Simulation summary

amorphous InGaZnO4, 13 O atoms (those within 4 Å of the defect) at an O vacancy holding one H (charge -1; as H on metal; the missing O was bonded to 2 In, 1 Ga and 1 Zn; nearest metals Zn at 1.6 Å, Ga at 2.2 Å, In at 2.4 Å, Ga at 3.1 Å and In at 3.3 Å); r2SCAN meta-GGA (remark: not checked against measurements; a learned potential made the glass; metals trap two of the electrons, and in HSE06 such forms are almost never as stable as charge +1; without the cell's charged background, about 0.2 eV higher per unit of positive charge); average initial-state O 1s core-level binding energy shift relative to the same atoms in the defect-free structure 0.09 eV